PBE predicts that ordered Ga₀.₅Al₀.₃₇₅In₀.₁₂₅Sb in R3m, rhombohedral (remark: doubtful: it includes the strain energy of another functional's geometry) has a ΔE_mix vs. R3m GaAlSb₂ and R3m GaInSb₂ of 3.244 meV/atom.